Q: What does r2SCAN+rVV10 give for a 2-atom Zn cluster on bare C54-TiSi2(001) (lowest form found, including any reaction with the surface) (remark: it reacts with the surface, and a lower structure may well be missing; the thin slab distorts; the surface is metastable, as it has a lower form)?
A: The shortest Zn-Zn distance within the cluster is 2.56 Å, the shortest distance to a surface Si atom is 2.38 Å, the net Bader charge on the cluster is -0.20 e, the net Hirshfeld spin moment on the cluster is 0.0 μB and the adhesion energy against the free cluster frozen in this shape (positive if bound) is 3.18 eV.

Task: estimate the r2SCAN+rVV10 result for Zn_6 adsorbed on F-covered α-cristobalite SiO₂(101) (4.9 F/nm²) (lowest heaped or upright form).
Answer: shortest Zn-Zn distance within the cluster 2.48 Å, shortest distance to a surface F atom 3.21 Å, net Bader charge on the cluster 0.13 e, net Hirshfeld spin moment on the cluster 0.0 μB and adhesion energy against the free cluster frozen in this shape (positive if bound) 0.49 eV